Computed values

t-Hf0.5Zr0.5O2 (101) slab in vacuum (P42/nmc, 5 cation layers), hkl relative to a 3.6 Å × 3.6 Å × 5.2 Å cell, alternating Hf and Zr cation planes, each surface covered with 6 H2O per 45 Å² cell; r²SCAN+rVV10 (remark: not checked against measurements; some molecules are loosely bound and turn easily; sensitive to the arrangement of H); average bond length d_avg of O coordinated to 3 metal atoms at the surface with lower E_vac: 2.08 Å; average net charge from Bader partitioning for oxygen bonded to 3 cations at the surface with the lower vacuum energy level: -1.29 e; average bond length d_avg of O coordinated to 4 metal atoms at the surface with lower E_vac: 2.24 Å; average net charge from Bader partitioning for oxygen bonded to 4 cations at the surface with the lower vacuum energy level: -1.33 e; average bond length of OH bonded to 1 cation on the surface with the lower vacuum level: 2.11 Å; average Bader charge q(OH) at sites with 1 nearest-neighbour cation on the face of lower vacuum level: -0.69 e
t-HfO2 (101) slab in vacuum (P42/nmc, 3 cation layers), indices based on a 3.6 × 3.6 × 5.2 Å unit cell, bare surfaces; r²SCAN+rVV10 (remark: not checked against measurements); mean cation–O bond length for 3-coordinate O at the surface: 2.22 Å; average Bader charge of 3-fold coordinated surface O: -1.34 e; mean cation–O bond length for 4-coordinate O at the surface: 2.19 Å; average Bader charge of 4-fold coordinated surface O: -1.34 e
t-ZrO2 (100) slab in vacuum (P42/nmc, 8 cation layers), planes indexed using lattice constants 3.6, 3.6, 5.2 Å, surface oxygen replaced by NH, 1 on each face of the 37 Å² cell; r²SCAN+rVV10 (remark: not checked against measurements; it may have no barrier to the lower form; only metastable); mean cation–O bond length for 3-coordinate O at the surface: 2.16 Å; average Bader charge of 3-fold coordinated surface O: -1.33 e; mean cation–OH bond distance for 2-fold coordinated OH at the surface: 2.30 Å; average q_Bader of surface OH bound to 2 cations: -0.74 e